First-principles data

Q: What does r²SCAN give for cubic IrRu₃ (space group Pm3̄m)?
A: The E_form is 0.0 eV atom⁻¹.

Q: What does r²SCAN give for Cr8Mn (space group I4/mmm)?
A: The E_form is 0.0 eV atom⁻¹.

Q: What does r²SCAN give for Li8Sr3Ca3Si4N12 (space group P1)?
A: The E_form is -1.1 eV atom⁻¹.

Q: What does r²SCAN give for rhombohedral Cd₇GeSiTe₃₁Zn₂₄ (space group R3m)?
A: The E_form is -0.5 eV atom⁻¹.

Q: What does r²SCAN give for orthorhombic AuInO₂ (space group Cmcm)?
A: The E_form is -1.2 eV atom⁻¹.

Q: What does r²SCAN give for tetragonal BH₄In (space group P4₂/nmc)?
A: The E_form is 0.0 eV atom⁻¹.

Task: estimate the r2SCAN+U result for monoclinic LiMg₁₄Ni₄O₂₀Tc (space group P2/m).
Answer: E_form -2.6 eV atom⁻¹

Task: estimate the r2SCAN+U+rVV10 result for Ni(NO3)2 (space group R-3).
Answer: E_form -0.6 eV atom⁻¹
Measurements on Ni(NO3)2 (phase not stated) find a formation enthalpy of -99.2 kcal/mol (298 K).

Q: What does r²SCAN give for monoclinic Au₃Mo₇PdTa (space group C2/m)?
A: The E_form is 0.0 eV atom⁻¹.

Task: estimate the r2SCANh result for InGaAs2 (space group I-42d).
Answer: E_form -0.4 eV atom⁻¹

Task: estimate the r2SCAN+rVV10 result for monoclinic Cu₂Se₂SnTe₂Zn (space group C2).
Answer: E_form -0.3 eV atom⁻¹

Task: estimate the r²SCAN result for orthorhombic CoGe (space group Pnma) (treated as non-magnetic).
Answer: E_form 0.0 eV atom⁻¹

Task: estimate the r2SCAN+D4 result for trigonal Sb₄Te (space group P3̄m1).
Answer: E_form 0.0 eV atom⁻¹

Task: estimate the HSE result for BeScB3O7 (space group C2221).
Answer: E_form -2.8 eV atom⁻¹

Task: estimate the PBE0 result for Y7GeSi8O27N (space group P1).
Answer: E_form -3.1 eV atom⁻¹

Task: estimate the r²SCAN result for rock-salt MgO.
Answer: E_form -3.0 eV atom⁻¹
In experiments on it, the formation enthalpy is -601.6 kJ/mol (298 K, microcrystal).

Task: estimate the HSEsol result for monoclinic Ba₂₄I₂₉LiSb₆ (space group C2/m).
Answer: E_form -1.8 eV atom⁻¹

Q: What does r²SCAN give for KTl3Zn2B4O10 (space group P-1)?
A: The E_form is -2.0 eV atom⁻¹.

Q: What does r2SCANh give for monoclinic BC₁₅Si₁₆ (space group Pm) (treated as non-magnetic)?
A: The E_form is -0.2 eV atom⁻¹.

Q: What does r²SCAN give for orthorhombic Ga₂ScY (space group Cmcm)?
A: The E_form is -0.6 eV atom⁻¹.

Q: What does r²SCAN give for orthorhombic La₂Sn₃Tl₅ (space group Cmmm)?
A: The E_form is -0.4 eV atom⁻¹.

Task: estimate the r²SCAN result for Mg12Pt9Zn4 (space group R-3m).
Answer: E_form -0.7 eV atom⁻¹

Task: estimate the r²SCAN result for orthorhombic GeNi₂V₅ (space group Pmm2).
Answer: E_form -0.2 eV atom⁻¹

Task: estimate the r2SCAN+rVV10 result for triclinic CsF₄O₃ScW (space group P1).
Answer: E_form -3.3 eV atom⁻¹

Q: What does r²SCAN give for trigonal Ba₃HgNb₂O₉ (space group P3̄m1)?
A: The E_form is -2.8 eV atom⁻¹.

Task: estimate the r²SCAN result for NaSc7Ta2C6Cl6 (space group C2/m).
Answer: E_form -1.5 eV atom⁻¹

Task: estimate the r²SCAN result for hexagonal Nb₂PSe₂ (space group P6₃/mmc).
Answer: E_form -1.0 eV atom⁻¹

Task: estimate the r²SCAN result for orthorhombic Ag₂CaEu₂ (space group Cmmm).
Answer: E_form -0.2 eV atom⁻¹

Task: estimate the HSE result for O₇Tm₂V₂ pyrochlore.
Answer: E_form -3.2 eV atom⁻¹

Q: What does r²SCAN give for monoclinic Ga₄Li₂Mg₅Te₁₂ (space group Pc)?
A: The E_form is -0.8 eV atom⁻¹.

Q: What does r2SCAN+rVV10 give for monoclinic Bi₄Cs₅Te₁₀Y (space group C2/m)?
A: The E_form is -0.9 eV atom⁻¹.

Q: What does r²SCAN give for trigonal As₂₁Co₆Zr₂₀ (space group P3̄m1)?
A: The E_form is -1.1 eV atom⁻¹.